{"formula": "α-cristobalite SiO₂(101) with 4.9 single Si-OH groups per nm²", "case": "reaction O-Cu(dmap)* + H2 → O-CuH* + Hdmap (co-reactant's ligand exchange; following O-H* + Cu(dmap)2 → O-Cu(dmap)* + Hdmap; the grafted Cu is bonded to one O and one OH of the surface; dmap = 1-dimethylamino-2-propoxo), 1.63 nm² surface cell", "xc": "transition-state theory on ωB97M-V//r2SCAN+rVV10 with a CCSD(T) cluster correction", "remark": "r2SCAN+rVV10 missed its lab check on barriers; the products lie above the transition state; the reference surface relaxed to a lower form", "log10 of the rate of crossing the barrier in s⁻¹ (from the gas at 1 Torr, per free site, 100 °C)": -13.9, "log10 of the rate of crossing the barrier in s⁻¹ (from the gas at 1 Torr, per free site, 200 °C)": -10.1, "log10 of the rate of crossing the barrier in s⁻¹ (from the gas at 1 Torr, per free site, 300 °C)": -7.6, "log10 of the rate of crossing the barrier in s⁻¹ (from the gas at 1 Torr, per free site, 400 °C)": -5.9}
{"formula": "β-Si₃N₄(0001) surface with 6.0 NH₂ and 6.0 NH groups per nm²", "case": "etch step (*N)2GeF2 + HF(g) → (*N)GeF3···*NH (HF adding across the Ge-N back bond; once the site has reacted with 1 HF; Ge in place of the reacting Si atom; the site also has a dative bond to *NH2), 1.50 nm² surface cell", "xc": "transition-state theory on ωB97M-V//r2SCAN+rVV10", "remark": "r2SCAN+rVV10 missed its lab check on barriers", "log10 of the rate of crossing the barrier in s⁻¹ (from the gas at 1 Torr, per free site, 250 °C)": 2.2, "log10 of the rate of crossing the barrier in s⁻¹ (from the gas at 1 Torr, per free site, 600 °C)": 2.1, "log10 of the rate constant of crossing the barrier in s⁻¹ (from the adsorbed state, 25 °C)": 0.6, "log10 of the rate constant of crossing the barrier in s⁻¹ (from the adsorbed state, 250 °C)": 5.6, "log10 of the rate constant of crossing the barrier in s⁻¹ (from the adsorbed state, 600 °C)": 8.3}
{"formula": "Ge(110), with one H on each top Ge atom", "case": "etch step Br2(g) → Br (held as an anion, near the surface but with no covalent bond to it) + Br (on the site's own Ge and its neighbour Ge), with the surface's Ge-Ge parted (the first reaction of Br2 near the Ge-Ge back bond of (*Ge)(*GeH)2GeBr), 1.36 nm² cell", "xc": "transition-state theory on r2SCAN+rVV10", "remark": "this method missed its lab check on barriers; a lower path may exist; another bond may react more easily", "log10 of the rate of crossing the barrier in s⁻¹ (from the gas at 1 Torr, per free site, 25 °C)": -5.5, "log10 of the rate of crossing the barrier in s⁻¹ (from the gas at 1 Torr, per free site, 250 °C)": -2.3, "log10 of the rate of crossing the barrier in s⁻¹ (from the gas at 1 Torr, per free site, 600 °C)": -0.4, "log10 of the rate constant of crossing the barrier in s⁻¹ (from the adsorbed state, 25 °C)": -0.8, "log10 of the rate constant of crossing the barrier in s⁻¹ (from the adsorbed state, 250 °C)": 4.9, "log10 of the rate constant of crossing the barrier in s⁻¹ (from the adsorbed state, 600 °C)": 7.9}